Calculations on ScFe4Si2 in P42/mnm with DFT-PBE yield a volume of 13 Å³ per atom.